Relaxed structures from a DFT study of interstitial Be at the As core of the 30° Shockley partial in GaAs (F-43m)

They can include metastable forms and reference structures, such as a clean host or a free molecule. Learned potentials proposed many of the starting structures, and made any amorphous part.

The defect in the dipole's cell (As288BeGa288, charge +2), relaxed in r2SCAN:
577
Lattice="21.4436 -19.6645 0.9696 20.3312 19.6645 -0.8532 0 0 16.0337" pbc="T T T"
As 12.495 9.41 -0.361
Ga 28.713 10.212 -0.293
As 17.198 6.137 -0.184
As 24.15 6.119 -0.153
Ga 19.52 6.943 -0.152
Ga 26.455 6.927 -0.208
As 19.489 9.395 -0.164
As 26.421 9.381 -0.211
Ga 14.831 10.217 -0.233
Ga 21.804 10.207 -0.159
As 14.856 12.677 -0.206
Ga 24.108 13.478 -0.151
Ga 17.268 3.689 -0.119
Ga 24.221 3.666 -0.099
As 21.803 12.662 -0.122
Ga 17.187 13.489 -0.132
As 24.143 15.932 -0.069
Ga 15.222 0.428 0.046
Ga 22.033 0.4 0.044
As 17.252 15.944 -0.046
Ga 19.58 16.779 -0.019
As 12.975 -0.445 0.137
Ga 26.864 -2.86 0.236
Ga 12.994 -2.898 0.269
As 31.644 -3.587 0.394
Ga 10.716 -6.317 0.455
Ga 31.625 -6.068 0.494
As 10.775 -3.907 0.458
As 8.385 -7.015 0.592
Ga 6.102 -2.892 0.725
Ga 34 -2.809 0.86
As 6.136 -0.421 0.864
Ga 3.894 0.449 0.969
As 41.223 -0.423 1.101
Ga 38.932 0.41 1.161
As 4.217 2.888 1.204
As 34.162 -0.367 1.279
Ga 6.574 3.695 1.264
As 6.635 6.149 1.368
Ga 34.488 3.742 1.506
As 34.526 6.189 1.535
Ga 8.979 6.936 1.555
Ga 11.329 10.257 1.617
As 11.427 2.822 1.679
As 32.19 2.992 1.674
As 13.691 6.136 1.721
Ga 29.905 6.98 1.667
As 29.885 9.424 1.687
As 9.582 -0.607 1.772
Ga 13.746 3.685 1.794
Ga 27.68 3.669 1.848
As 27.619 6.127 1.788
Ga 16.021 6.95 1.805
As 16.002 9.404 1.785
As 22.959 9.387 1.842
Ga 18.327 10.214 1.838
Ga 25.266 10.195 1.8
As 25.256 12.649 1.834
As 18.437 2.861 1.909
As 25.382 2.851 1.909
Ga 20.752 3.672 1.919
As 20.681 6.123 1.861
Ga 22.994 6.933 1.851
As 18.339 12.67 1.875
Ga 20.656 13.488 1.893
As 23.221 -0.421 2.047
As 30.043 -0.411 1.954
Ga 25.524 0.399 2.008
As 20.708 15.944 1.977
Ga 23.018 16.78 1.958
As 16.284 -0.407 2.106
Ga 11.767 0.417 2.059
Ga 18.587 0.416 2.065
As 18.729 -16.79 2.208
Ga 21.039 -15.958 2.175
As 21.106 -13.503 2.25
As 21.043 -3.686 2.188
Ga 16.421 -2.852 2.202
Ga 23.36 -2.87 2.192
Ga 16.5 -12.678 2.311
Ga 23.425 -12.683 2.26
As 16.506 -10.224 2.33
As 23.451 -10.227 2.287
Ga 18.818 -9.41 2.289
Ga 25.776 -9.413 2.331
As 18.796 -6.956 2.267
As 25.769 -6.957 2.304
Ga 14.163 -6.159 2.334
Ga 21.111 -6.138 2.255
As 14.127 -3.708 2.282
As 28.053 -3.68 2.284
Ga 9.531 -3.007 2.341
Ga 30.375 -2.824 2.321
Ga 28.096 -6.135 2.377
Ga 32.17 0.65 2.376
As 30.45 -10.255 2.483
Ga 11.866 -9.461 2.453
As 11.873 -7.011 2.472
As 32.794 -6.933 2.534
Ga 7.22 -6.208 2.602
As 7.251 -3.762 2.686
Ga 35.136 -6.15 2.756
As 35.191 -3.693 2.842
Ga 7.479 0.428 2.752
Ga 37.546 -2.89 2.937
As 2.829 -0.422 2.978
Ga 0.542 0.423 3.037
As 37.79 -0.437 3.147
Ga 35.506 0.362 3.244
As 7.792 2.835 3.257
As 35.617 2.854 3.46
Ga 10.162 3.598 3.602
As 10.163 6.078 3.593
Ga 33.376 6.974 3.562
As 12.495 9.408 3.649
Ga 31.083 3.837 3.689
As 31.048 6.257 3.677
Ga 12.493 6.937 3.698
Ga 28.725 10.201 3.705
As 14.929 2.863 3.844
As 28.841 2.857 3.84
As 17.192 6.128 3.826
Ga 26.463 6.937 3.797
As 19.49 9.393 3.844
As 26.424 9.391 3.796
Ga 14.828 10.222 3.776
Ga 21.806 10.208 3.85
As 14.847 12.683 3.806
As 21.919 2.852 3.933
Ga 17.261 3.677 3.893
Ga 24.223 3.666 3.908
As 24.158 6.12 3.853
Ga 19.515 6.939 3.858
As 21.813 12.666 3.884
Ga 17.178 13.489 3.881
Ga 24.121 13.487 3.854
As 24.174 15.947 3.931
Ga 22.069 0.403 4.042
Ga 28.915 0.374 3.979
As 17.233 15.944 3.974
Ga 19.558 16.777 3.995
As 19.769 -0.417 4.061
As 26.629 -0.424 4.056
Ga 15.068 0.426 4.072
As 22.181 -16.781 4.173
Ga 17.578 -15.969 4.23
Ga 24.507 -15.948 4.183
As 17.577 -3.698 4.202
As 24.533 -3.693 4.218
Ga 19.891 -2.864 4.185
Ga 12.958 -2.828 4.232
As 12.729 -0.401 4.195
As 17.641 -13.508 4.297
As 24.582 -13.495 4.268
Ga 19.951 -12.688 4.263
Ga 26.913 -12.681 4.33
As 19.969 -10.229 4.289
As 26.951 -10.221 4.35
Ga 15.365 -9.43 4.35
Ga 22.287 -9.412 4.288
As 15.345 -6.974 4.311
As 22.27 -6.957 4.268
Ga 17.656 -6.15 4.277
Ga 24.592 -6.145 4.294
Ga 26.853 -2.868 4.253
As 13.056 -10.238 4.424
As 29.3 -6.933 4.408
Ga 10.626 -6.202 4.42
As 31.661 -3.585 4.399
Ga 29.285 -9.405 4.459
Ga 31.631 -6.067 4.5
As 10.641 -3.679 4.534
As 8.351 -7.009 4.605
Ga 6.149 -2.886 4.726
As 6.409 -0.43 4.821
Ga 34.041 -2.847 4.853
Ga 4.075 0.425 4.941
Ga 32.256 0.644 4.86
As 41.151 -0.424 5.131
Ga 38.862 0.413 5.204
As 4.244 2.878 5.202
As 34.38 -0.433 5.275
Ga 6.589 3.686 5.258
As 6.645 6.143 5.364
Ga 34.511 3.744 5.484
As 34.536 6.19 5.544
As 32.228 2.971 5.637
Ga 8.984 6.935 5.557
Ga 11.329 10.258 5.625
As 11.384 2.802 5.712
As 13.679 6.119 5.734
Ga 29.905 6.991 5.709
As 29.875 9.445 5.713
Ga 13.729 3.661 5.815
Ga 27.674 3.677 5.827
As 27.617 6.138 5.797
Ga 16.013 6.94 5.814
As 15.998 9.396 5.79
As 22.956 9.382 5.85
Ga 18.325 10.209 5.845
Ga 25.263 10.189 5.813
As 25.244 12.641 5.849
As 30.244 -0.354 5.947
As 18.437 2.854 5.916
As 25.377 2.854 5.918
Ga 20.753 3.667 5.926
As 20.681 6.119 5.868
Ga 22.994 6.929 5.857
As 18.342 12.664 5.878
Ga 20.659 13.487 5.896
Ga 18.605 0.407 6.04
Ga 25.488 0.4 6.047
As 20.713 15.943 5.975
Ga 23.023 16.786 5.953
As 16.293 -0.414 6.059
As 23.196 -0.423 6.074
As 18.715 -16.788 6.221
Ga 21.029 -15.956 6.188
As 21.043 -3.688 6.203
Ga 23.36 -2.871 6.203
Ga 16.492 -2.846 6.209
As 21.101 -13.5 6.261
Ga 16.508 -12.679 6.318
Ga 23.42 -12.676 6.271
As 16.513 -10.224 6.347
As 23.452 -10.221 6.296
Ga 18.824 -9.413 6.301
Ga 25.779 -9.406 6.342
As 18.798 -6.958 6.286
As 25.778 -6.948 6.313
Ga 14.245 -6.218 6.342
Ga 21.113 -6.14 6.268
As 14.077 -3.715 6.277
As 28.077 -3.661 6.288
Ga 30.404 -2.787 6.319
Ga 11.624 0.414 6.266
Ga 11.877 -9.543 6.442
As 11.862 -6.969 6.443
Ga 28.108 -6.121 6.384
Be 11.882 -4.619 6.425
As 30.451 -10.256 6.489
As 32.791 -6.932 6.546
Ga 7.204 -6.219 6.635
Ga 9.449 -2.955 6.634
As 7.192 -3.78 6.722
Ga 35.131 -6.147 6.777
As 35.175 -3.689 6.878
As 2.867 -0.414 6.918
Ga 37.525 -2.878 6.958
Ga 0.574 0.423 6.994
Ga 7.327 0.453 6.95
As 37.706 -0.419 7.203
As 9.513 -0.581 7.257
Ga 35.41 0.44 7.335
As 7.753 2.863 7.286
As 35.6 2.9 7.48
Ga 10.143 3.615 7.632
As 10.154 6.089 7.606
Ga 33.37 6.979 7.565
Ga 31.087 3.718 7.674
As 31.069 6.177 7.678
Ga 12.489 6.939 7.709
As 12.495 9.409 7.656
Ga 28.713 10.207 7.743
As 28.814 2.882 7.838
As 17.198 6.136 7.833
Ga 26.456 6.927 7.812
As 26.419 9.382 7.807
Ga 14.831 10.217 7.783
As 14.856 12.676 7.811
Ga 29.003 0.436 7.912
As 14.953 2.863 7.853
As 21.915 2.85 7.945
Ga 17.27 3.689 7.901
Ga 24.222 3.666 7.918
As 24.15 6.119 7.864
Ga 19.52 6.943 7.866
As 19.489 9.394 7.853
Ga 21.803 10.205 7.859
As 21.801 12.66 7.895
Ga 17.186 13.488 7.885
Ga 24.105 13.478 7.869
As 24.125 15.932 7.945
As 26.702 -0.412 8.032
As 17.251 15.943 7.971
Ga 19.578 16.779 7.999
As 19.727 -0.414 8.082
Ga 15.233 0.434 8.079
Ga 22.034 0.4 8.061
As 22.19 -16.782 8.173
Ga 17.579 -15.964 8.247
Ga 24.516 -15.951 8.182
As 17.561 -3.693 8.239
As 24.544 -3.685 8.224
Ga 19.878 -2.861 8.19
As 12.974 -0.414 8.157
As 17.64 -13.504 8.311
As 24.586 -13.498 8.268
Ga 19.951 -12.686 8.275
Ga 26.919 -12.692 8.333
As 19.973 -10.228 8.302
Ga 22.29 -9.409 8.299
As 22.276 -6.954 8.278
Ga 17.643 -6.148 8.288
Ga 24.599 -6.139 8.301
Ga 26.866 -2.859 8.253
As 26.952 -10.229 8.356
Ga 15.355 -9.43 8.359
As 15.33 -6.97 8.376
As 29.296 -6.936 8.417
As 31.644 -3.587 8.411
Ga 13.03 -2.844 8.362
As 13.037 -10.217 8.46
Ga 29.285 -9.409 8.466
Ga 31.625 -6.068 8.511
As 10.785 -3.897 8.453
As 8.361 -7.017 8.615
Ga 10.689 -6.347 8.551
Ga 6.075 -2.888 8.747
Ga 34 -2.809 8.877
As 6.134 -0.42 8.882
Ga 3.89 0.45 8.988
As 41.223 -0.423 9.118
Ga 38.932 0.41 9.178
As 4.215 2.889 9.221
As 34.163 -0.367 9.296
Ga 6.574 3.694 9.284
As 6.635 6.148 9.386
Ga 34.488 3.742 9.52
As 34.527 6.189 9.552
Ga 8.979 6.935 9.574
Ga 11.329 10.256 9.634
As 11.427 2.818 9.7
As 32.19 2.992 9.691
As 13.691 6.135 9.738
Ga 29.905 6.982 9.69
As 29.886 9.427 9.717
As 9.589 -0.61 9.77
Ga 13.747 3.683 9.817
As 27.62 6.129 9.807
Ga 16.021 6.949 9.823
As 16.002 9.403 9.801
Ga 25.265 10.195 9.823
As 18.437 2.861 9.928
As 25.383 2.852 9.926
Ga 20.752 3.673 9.937
Ga 27.68 3.67 9.866
As 20.681 6.123 9.878
Ga 22.994 6.933 9.869
As 22.959 9.386 9.859
Ga 18.327 10.214 9.855
As 25.253 12.649 9.853
As 18.339 12.669 9.891
Ga 20.655 13.488 9.911
As 30.043 -0.411 9.97
Ga 25.524 0.4 10.025
As 20.706 15.943 9.996
Ga 23.015 16.779 9.98
As 16.284 -0.406 10.135
As 23.221 -0.421 10.064
Ga 11.771 0.415 10.107
Ga 18.588 0.417 10.088
As 18.729 -16.79 10.226
Ga 21.039 -15.958 10.193
As 21.043 -3.686 10.205
Ga 16.424 -2.851 10.243
Ga 23.361 -2.87 10.206
As 21.106 -13.503 10.268
Ga 16.5 -12.678 10.328
Ga 23.425 -12.683 10.278
As 23.451 -10.227 10.306
Ga 18.818 -9.41 10.307
Ga 25.776 -9.413 10.348
As 18.796 -6.956 10.294
As 25.769 -6.957 10.322
Ga 21.111 -6.138 10.272
As 14.132 -3.708 10.342
As 28.053 -3.68 10.3
Ga 30.375 -2.824 10.337
As 16.507 -10.224 10.356
Ga 14.163 -6.162 10.38
Ga 28.096 -6.135 10.394
Ga 32.17 0.65 10.393
As 30.45 -10.256 10.5
Ga 11.866 -9.458 10.496
As 11.874 -7.008 10.536
Ga 9.518 -2.968 10.471
As 32.794 -6.934 10.551
Ga 7.217 -6.209 10.649
As 7.237 -3.763 10.683
Ga 35.136 -6.15 10.774
Ga 7.477 0.422 10.774
As 35.191 -3.693 10.86
Ga 37.546 -2.89 10.955
As 2.83 -0.422 10.997
Ga 0.543 0.423 11.056
As 37.79 -0.437 11.165
Ga 35.506 0.363 11.261
As 7.796 2.831 11.274
As 35.616 2.855 11.476
Ga 10.167 3.596 11.627
As 10.163 6.077 11.611
Ga 33.377 6.978 11.578
Ga 31.082 3.838 11.706
As 31.049 6.256 11.697
Ga 12.493 6.936 11.716
As 12.495 9.408 11.666
Ga 28.727 10.212 11.741
As 17.192 6.129 11.843
Ga 26.463 6.94 11.817
As 26.427 9.393 11.815
Ga 14.828 10.222 11.793
As 14.847 12.683 11.823
As 14.93 2.862 11.863
As 28.841 2.856 11.857
Ga 17.26 3.678 11.912
Ga 24.223 3.667 11.925
As 24.159 6.121 11.87
Ga 19.515 6.94 11.875
As 19.49 9.394 11.861
Ga 21.806 10.209 11.867
As 21.813 12.666 11.902
Ga 17.178 13.489 11.899
Ga 24.122 13.487 11.877
As 24.179 15.946 11.947
Ga 28.915 0.374 11.995
As 21.92 2.854 11.95
As 17.234 15.944 11.993
Ga 19.56 16.776 12.015
As 19.772 -0.415 12.081
As 26.628 -0.425 12.073
Ga 15.065 0.425 12.108
Ga 22.069 0.405 12.059
As 22.181 -16.781 12.191
Ga 17.577 -15.967 12.248
Ga 24.507 -15.948 12.202
As 17.585 -3.688 12.235
As 24.531 -3.693 12.234
Ga 19.889 -2.863 12.201
As 12.737 -0.425 12.221
As 17.639 -13.507 12.316
As 24.582 -13.495 12.285
Ga 19.949 -12.686 12.281
Ga 26.913 -12.681 12.349
As 19.967 -10.228 12.309
Ga 22.284 -9.411 12.306
As 22.268 -6.956 12.287
Ga 17.64 -6.14 12.296
Ga 24.59 -6.145 12.31
Ga 12.943 -2.866 12.324
Ga 26.851 -2.868 12.269
As 26.951 -10.222 12.367
Ga 15.351 -9.419 12.369
As 15.334 -6.966 12.361
As 29.3 -6.933 12.424
As 31.66 -3.585 12.416
As 13.052 -10.247 12.457
Ga 29.285 -9.405 12.476
Ga 10.656 -6.151 12.517
Ga 31.631 -6.067 12.517
As 10.647 -3.669 12.516
As 8.377 -7.001 12.626
Ga 6.159 -2.894 12.75
As 6.413 -0.436 12.843
Ga 34.041 -2.847 12.87
Ga 32.256 0.645 12.876
Ga 4.081 0.423 12.959
As 41.151 -0.424 13.148
Ga 38.862 0.414 13.221
As 4.246 2.877 13.219
As 34.38 -0.433 13.292
Ga 6.591 3.682 13.276
As 6.646 6.141 13.38
Ga 34.51 3.746 13.501
As 34.535 6.189 13.56
Ga 8.985 6.936 13.574
Ga 11.329 10.259 13.641
As 11.385 2.794 13.731
As 32.228 2.971 13.654
Ga 29.899 6.994 13.726
As 29.887 9.434 13.731
Ga 13.726 3.66 13.832
Ga 27.671 3.675 13.844
As 13.678 6.119 13.751
As 27.615 6.133 13.814
Ga 16.012 6.94 13.831
As 15.999 9.397 13.807
Ga 25.263 10.192 13.83
As 18.442 2.861 13.933
As 25.376 2.852 13.935
Ga 20.755 3.673 13.943
As 20.683 6.123 13.885
Ga 22.995 6.932 13.874
As 22.958 9.384 13.867
Ga 18.326 10.209 13.862
As 25.251 12.643 13.867
As 18.343 12.665 13.896
Ga 20.66 13.487 13.914
As 30.243 -0.354 13.964
As 20.721 15.943 13.994
Ga 23.034 16.784 13.973
As 16.309 -0.415 14.075
As 23.195 -0.424 14.091
Ga 18.603 0.415 14.057
Ga 25.487 0.399 14.064
As 18.714 -16.787 14.238
Ga 21.029 -15.955 14.205
As 21.043 -3.686 14.22
Ga 16.419 -2.863 14.223
Ga 23.357 -2.872 14.22
As 21.1 -13.5 14.278
Ga 16.504 -12.672 14.335
Ga 23.419 -12.675 14.288
As 23.451 -10.22 14.313
Ga 18.815 -9.406 14.318
As 18.791 -6.953 14.303
As 25.777 -6.948 14.33
Ga 21.105 -6.138 14.285
As 14.127 -3.708 14.296
As 28.075 -3.661 14.305
Ga 30.403 -2.787 14.335
Ga 11.621 0.4 14.292
As 16.505 -10.219 14.364
Ga 25.778 -9.405 14.359
Ga 14.161 -6.16 14.36
Ga 28.107 -6.121 14.4
As 30.451 -10.256 14.506
Ga 11.871 -9.456 14.456
As 11.868 -7.011 14.451
As 32.791 -6.932 14.562
Ga 9.51 -3 14.642
Ga 7.215 -6.216 14.652
As 7.222 -3.776 14.736
Ga 35.131 -6.147 14.793
As 35.175 -3.689 14.895
As 2.869 -0.415 14.935
Ga 37.525 -2.878 14.975
Ga 0.576 0.423 15.011
Ga 7.346 0.445 14.971
As 37.705 -0.418 15.22
As 9.514 -0.61 15.278
As 7.755 2.86 15.304
Ga 35.409 0.441 15.352
As 35.599 2.901 15.498
Ga 10.142 3.616 15.643
As 10.154 6.09 15.621
Ga 33.369 6.982 15.582
Ga 31.085 3.718 15.691
As 31.068 6.174 15.692
Ga 12.489 6.94 15.724
Ga 29.002 0.435 15.929
As 14.952 2.861 15.868
As 28.813 2.88 15.855
As 26.701 -0.413 16.049
As 21.915 2.851 15.961
As 19.728 -0.414 16.096
As 22.191 -16.783 16.189
Ga 24.517 -15.951 16.199
As 17.566 -3.684 16.239
As 24.542 -3.685 16.242
Ga 19.874 -2.862 16.209
Ga 17.577 -15.962 16.264
As 17.638 -13.503 16.326
As 24.586 -13.498 16.284
Ga 19.949 -12.684 16.291
Ga 26.919 -12.692 16.348
As 19.97 -10.227 16.316
Ga 22.287 -9.409 16.315
As 22.274 -6.954 16.293
Ga 17.627 -6.137 16.303
Ga 24.597 -6.139 16.317
As 26.952 -10.229 16.372
Ga 15.338 -9.419 16.374
As 15.317 -6.963 16.36
As 29.295 -6.936 16.434
As 13.029 -10.227 16.459
Ga 29.284 -9.408 16.483
